When Cs3Ca2CuCl9 (space group C2/m) is calculated with r2SCAN+rVV10, the effective electron mass at 6° to the a direction is 5.8 m₀, the electron effective mass m$_{e}$* along the b direction is 6.5 m₀ and the electron effective mass at 6° from the normal to the ab plane is 22 m₀.
When Co1 Pu3 (space group Cmcm, orthorhombic) is calculated with r2SCAN, the closest Pu–Co contact distance is 2.71 Å.